* SnSi3Ge2N8 (Pm): r²SCAN+D3(BJ)-ATM CBM effective mass 0.36 mₑ
* B7N5P2 (I-4m2): TASK CBM effective mass 0.89 mₑ
* InSc2YN4 (Pmm2): r²SCAN CBM effective mass 0.31 mₑ
* BiCd2Ca2K4Sb3 (Fmm2): HISS CBM effective mass 0.13 mₑ
* Rb2PbZnF6 (Fm-3m): PBEsol CBM effective mass 0.69 mₑ
* ZnCd2Se2Te (P3m1): PBEsol CBM effective mass 0.06 mₑ
* Ga6Ca4O13 (I-43m): HSE12s CBM effective mass 0.43 mₑ
* Mg4SnSiO8 (P3m1): r²SCAN CBM effective mass 0.45 mₑ
* Bi2Li2O2SSe (P4mm): rVV10 CBM effective mass 0.30 mₑ
* CdMgSi2SbAs3 (P1): r²SCAN CBM effective mass 0.16 mₑ
* Zn5SSe3Te (R3m): r²SCAN CBM effective mass 0.14 mₑ
* TiSi2C3 (Pmm2): PBEsol (remark: doubtful: two programs disagree under PBEsol) CBM effective mass 0.52 mₑ